DFT results

NbCr3 in Immm, on the lattice of VCr3 by DFT (r2SCAN) => mean nearest-neighbour distance 2.448 angstrom, average of the 8 shortest interatomic distances from the Nb site 2.500 angstrom
ZnLaPtAu in R3m, on the lattice of MgLaPtAu by DFT (r2SCAN) => mean nearest-neighbour distance 2.817 angstrom, average of the 6 shortest interatomic distances from the Zn site 2.742 angstrom
orthorhombic BaSrZn$_4$In$_2$Ga$_2$ in No. 38, on the lattice of BaSrMg4In2Ga2 by DFT (r2SCAN) => mean nearest-neighbour distance 2.891 angstrom, average of the 8 shortest interatomic distances from the Zn site 3.031 angstrom
argutite (germanium dioxide), +4.5% shear strain between [001] and [100] by DFT (r2SCAN) => mean nearest-neighbour distance 1.859 angstrom, d$_{min}$(Ge–first shell) 1.859 angstrom, longest Ge bond length in the first coordination shell 1.909 angstrom
rhombohedral HgInPTe in No. 160, on the lattice of HgInPSe by DFT (r2SCAN) => mean nearest-neighbour distance 2.527 angstrom, average of the 4 shortest interatomic distances from the Te site 2.748 angstrom
monoclinic Cs$_2$KCo$_3$Se$_6$ in No. 12, +2.4% biaxial strain in the (100) plane, other dimensions held by hybrid DFT (HSE06) => mean nearest-neighbour distance 2.712 angstrom, d$_{min}$(Se–first shell) 2.449 angstrom, longest Se bond length in the first coordination shell 2.520 angstrom
tetragonal TaVMoRu in No. 99, +1.5% biaxial strain in the (100) plane, other dimensions held by DFT (r2SCAN) => mean nearest-neighbour distance 2.688 angstrom, d$_{min}$(V–first shell) 2.649 angstrom, longest V bond length in the first coordination shell 2.726 angstrom
C15 YbCo$_2$, +3% biaxial strain in the (001) plane by DFT-PBEsol (remark: doubtful) => mean nearest-neighbour distance 2.592 angstrom, d$_{min}$(Yb–first shell) 2.836 angstrom, longest Yb bond length in the first coordination shell 3.059 angstrom
tetragonal KSrSb in No. 129, on the lattice of KCaSb by hybrid DFT (HSE06) => mean nearest-neighbour distance 3.285 angstrom, average of the 4 shortest interatomic distances from the Sr site 3.245 angstrom
SrVO2 in R-3m, on the lattice of CaVO2 by DFT (r2SCAN) => mean nearest-neighbour distance 2.207 angstrom, average of the 6 shortest interatomic distances from the Sr site 2.420 angstrom
AgGaCl3Br in P1, +2% uniaxial strain along [100], other dimensions held by hybrid DFT (HSE06) => mean nearest-neighbour distance 2.294 angstrom, d$_{min}$(Cl–first shell) 2.193 angstrom, longest Cl bond length in the first coordination shell 2.197 angstrom
monoclinic InAl$_3$N$_2$P$_2$ in No. 8, on the lattice of InAl3N2As2 by DFT (r2SCAN) => mean nearest-neighbour distance 2.133 angstrom, average of the 4 shortest interatomic distances from the P site 2.385 angstrom
SrAgBi in P63mc, on the lattice of CaAgBi by DFT (r2SCAN) => mean nearest-neighbour distance 2.983 angstrom, average of the 14 shortest interatomic distances from the Sr site 3.497 angstrom
monoclinic RbKZnSn in No. 11, +3.6% biaxial strain in the (001) plane, other dimensions held by hybrid DFT (HSE06) => mean nearest-neighbour distance 3.238 angstrom, d$_{min}$(Rb–first shell) 3.882 angstrom, longest Rb bond length in the first coordination shell 4.758 angstrom
Mg2SiO4 in Fd-3m, +3% biaxial strain in the (110) plane, other dimensions held by DFT (r2SCAN) => mean nearest-neighbour distance 1.803 angstrom, d$_{min}$(Si–first shell) 1.681 angstrom, longest Si bond length in the first coordination shell 1.685 angstrom
monoclinic Al$_2$PAs in No. 12, on the lattice of Ga2PAs by DFT (r2SCAN) => mean nearest-neighbour distance 2.345 angstrom, average of the 4 shortest interatomic distances from the Al site 2.444 angstrom
trigonal GaSbNP in No. 156, on the lattice of GaAlNP by DFT (r2SCAN) => mean nearest-neighbour distance 2.123 angstrom, average distance from the Sb site to its first coordination shell 2.148 angstrom
InGa3As4 in Pm, on the lattice of InGa3P4 by hybrid DFT (HSE06) => mean nearest-neighbour distance 2.387 angstrom, average of the 4 shortest interatomic distances from the As site 2.416 angstrom
ilmenite-type SnTiO$_3$ by DFT (r2SCAN) (remark: doubtful) => mean nearest-neighbour distance 1.977 angstrom
In2Al2PSb3 in P3m1, on the lattice of In2Ga2PSb3 by DFT (r2SCAN) => mean nearest-neighbour distance 2.602 angstrom, average of the 4 shortest interatomic distances from the Al site 2.633 angstrom
tetragonal MgO (magnesium oxide) in No. 136, -1.5% uniaxial strain along [110], other dimensions held by DFT (r2SCAN) => mean nearest-neighbour distance 1.939 angstrom, d$_{min}$(Mg–first shell) 1.935 angstrom, longest Mg bond length in the first coordination shell 1.984 angstrom
hexagonal RbAlSi in No. 187, on the lattice of CsAlSi by DFT (r2SCAN) => mean nearest-neighbour distance 2.963 angstrom, average of the 18 shortest interatomic distances from the Rb site 4.069 angstrom
orthorhombic Ba$_2$Zn$_4$Al$_2$SiGe in No. 38, -2.25% uniaxial strain along [001], other dimensions held by DFT (r2SCAN) => mean nearest-neighbour distance 2.734 angstrom, d$_{min}$(Ge–first shell) 2.593 angstrom, longest Ge bond length in the first coordination shell 2.675 angstrom
trigonal Na$_2$ThAs$_2$ in No. 164, +2.4% biaxial strain in the (11-20) plane, other dimensions held by hybrid DFT (HSE06) => mean nearest-neighbour distance 2.946 angstrom, d$_{min}$(Na–first shell) 2.924 angstrom, longest Na bond length in the first coordination shell 3.319 angstrom
MgPt6Sn in P4/mmm, on the lattice of MgPt6Al by DFT (r2SCAN) => mean nearest-neighbour distance 2.736 angstrom, average of the 12 shortest interatomic distances from the Sn site 2.788 angstrom
HoCo3B2 in P6/mmm, +3% uniaxial strain along [11-20], other dimensions held by DFT-PBEsol => mean nearest-neighbour distance 2.196 angstrom, d$_{min}$(B–first shell) 2.058 angstrom, longest B bond length in the first coordination shell 2.079 angstrom
α-silicon nitride in No. 159, +2.25% shear strain between [0001] and [11-20] by DFT (r2SCAN) => mean nearest-neighbour distance 1.727 angstrom, d$_{min}$(Si–first shell) 1.714 angstrom, longest Si bond length in the first coordination shell 1.754 angstrom
orthorhombic La$_4$NiAl$_3$ in No. 25, on the lattice of La4NiGa3 by DFT (r2SCAN) => mean nearest-neighbour distance 2.760 angstrom, average of the 2 shortest interatomic distances from the Al site 2.536 angstrom
monoclinic SO$_3$ (sulfur trioxide) in No. 14, +4.5% shear strain between [001] and [010] by r2SCAN+D3(BJ) => mean nearest-neighbour distance 1.463 angstrom, d$_{min}$(O–first shell) 1.407 angstrom, longest O bond length in the first coordination shell 1.632 angstrom
tetragonal WO$_3$ (tungsten trioxide) in No. 113, +1.5% biaxial strain in the (001) plane by DFT-PBEsol (remark: doubtful) => mean nearest-neighbour distance 1.799 angstrom, d$_{min}$(W–first shell) 1.793 angstrom, longest W bond length in the first coordination shell 2.072 angstrom
Y2HfTi3Ir4 in C222, +1.6% uniaxial strain along [100], other dimensions held by DFT (r2SCAN) => mean nearest-neighbour distance 2.693 angstrom, d$_{min}$(Hf–first shell) 2.626 angstrom, longest Hf bond length in the first coordination shell 2.626 angstrom
InAl3As4 in P-43m, +1.6% uniaxial strain along [001], other dimensions held by DFT (r2SCAN) => mean nearest-neighbour distance 2.500 angstrom, d$_{min}$(Al–first shell) 2.482 angstrom, longest Al bond length in the first coordination shell 2.483 angstrom